DFT results

compound & symmetry & case & functional & density of states within about 0.4 eV of the Fermi level [states/eV per atom] \\
\hline
Pb$_3$CuHf$_5$ & P6$_3$/mcm & indium-for-lead substitution (In$_{Pb}$), 1/12 substitution & DFT-PBEsol & 0.732 \\